According to r2SCAN+rVV10, monoclinic La₄Si₂PO₈Cl (space group P2₁, monoclinic) has a bulk modulus K of 53 GPa.
According to RPBE, the (001) surface of PrCo2B2 (space group I4/mmm) has an energy of hydrogen adsorption with the revised Perdew–Burke–Ernzerhof (RPBE) functional of -0.63 eV, an energy of nitrogen adsorption with the revised Perdew–Burke–Ernzerhof (RPBE) functional of -1.14 eV and a DFT-RPBE ΔΔE_ads(H − N) of 0.52 eV.
According to HSE06 hybrid DFT, hexagonal Sr₆RhCu₅As₆ (space group P-62m, hexagonal) has a crystal density of 5.68 g/cm³ and an energy relative to competing phases of 39 meV atom⁻¹.
At the r2SCAN+rVV10 level, tetragonal Ba₅BeB₂N₆ (space group P4/mmm, tetragonal) shows a volume of 19.5 A^3/atom.
At the r2SCAN meta-GGA level, orthorhombic CsRh₅IrAl₄Te₂ (space group Pmmm, orthorhombic) shows a bulk modulus K of 73 GPa.
At the r2SCAN+U level, monoclinic NiTi(PO₄)₂ (space group P2₁/c, monoclinic) shows a formation energy of a surface O vacancy of 3.44 eV.
According to r2SCAN+rVV10, orthorhombic Mg₂BeTe₃ (space group Cmc2₁, orthorhombic) has a magnetic moment per atom of 0.00 μB per atom.
At the r2SCAN meta-GGA level, tetragonal Hf₂Pd₅Au (space group P4/mmm, tetragonal) shows an E_f of -0.71 eV atom⁻¹.
At the r2SCAN meta-GGA level, the (10-13) surface of Lu2C (space group P-3m1) shows a workfunction of 3.51 eV.
At the r2SCAN meta-GGA level, Li3TeF (space group Pm-3m) shows a crystal density of 3.76 g/cm³, an energy relative to competing phases of 76 meV atom⁻¹ and an E_coh of 3.49 eV atom⁻¹.
At the r2SCAN meta-GGA level, trigonal Zr₅In₄C₄ (space group P-3m1, trigonal) shows a magnetic moment per atom of 0.00 μB per atom.
According to r2SCAN+rVV10, monoclinic CsSc₃Te₅ (space group C2/m, monoclinic) has a crystal density of 5.10 g/cm³, an energy relative to competing phases of -8 meV atom⁻¹ and an E_coh of 4.38 eV atom⁻¹.